Calculated properties

Q: What does DFT-r2SCAN give for Ag/AlSb (001)?
A: The interfacial energy is 0.70 J m⁻².

Q: What does DFT-r2SCAN give for TaGe2/InGaP2 (001)?
A: The interfacial energy is 0.95 J m⁻².

Task: estimate the DFT-r2SCAN result for Lu/Ge (111).
Answer: interfacial energy -2.88 J m⁻²

Task: estimate the DFT-r2SCAN result for ZrB2/O-terminated diamond (001).
Answer: interfacial energy -3.05 J m⁻²